{"compound": "unsupported 2-cation-layer HfO₂ (110) slab cleaved from the tetragonal P42/nmc phase", "system": "planes indexed in a 3.6 Å × 3.6 Å × 5.2 Å cell, no surface passivation, after symmetry-constrained in-plane cell relaxation, using pre-relaxation areas", "method": "PBEsol on r2SCAN+rVV10 geometries", "remark": "not checked against measurements", "energy of the parent bulk crystal relative to the bulk monoclinic (P21/c) phase [meV per cation]": 134.8}
{"compound": "slab model of the antipolar orthorhombic Pbca Hf₀.₅Zr₀.₅O₂ (001) surface (free-standing, 2 cation layers)", "system": "pristine surface, alternating planes of hafnium and zirconium, indexed using lattice parameters 10.0, 5.2 and 5.1 Å", "method": "PBEsol on r2SCAN+rVV10 geometries", "remark": "not checked against measurements", "energy of the parent bulk crystal relative to the bulk monoclinic (P21/c) phase [meV per cation]": 41.1}
{"compound": "unsupported 6-cation-layer ZrO₂ (110) slab cleaved from the tetragonal P42/nmc phase", "system": "Miller indices refer to a 3.6 × 3.6 × 5.2 Å cell, 1 O per 26 Å² cell on each surface replaced by 2 F each", "method": "HSE06 on r2SCAN+rVV10 geometries", "remark": "not checked against measurements", "energy of the parent bulk crystal relative to the bulk monoclinic (P21/c) phase [meV per cation]": 95.3}